zinc-blende BeS | rev-vdW-DF2 | energy relative to the wurtzite structure -7.77 meV/atom
GaN (P6_3/mmc, no. 194) | LDA | energy relative to the wurtzite structure 500.8 meV/atom